Computed values

Within r2SCAN+rVV10, tricarbonyl(trimethylenemethane)ruthenium adsorbed on a full inhibitor layer of butyl(dimethylamino)dimethylsilane (bound by SiMe2(nBu)(NMe2) → SiC8H20N* + ½ H2; 1.3 per nm²) on clean (111) facet of Cu (1.48 nm² cell) is found to have a minimum interatomic distance between H of the adsorbed molecule and Cu of the substrate surface of 2.85 Å, a height of the precursor Ru atom above the topmost heavy atom of the undisturbed layer of 0.9 Å and a net Bader charge on the adsorbed molecule of -0.05 e.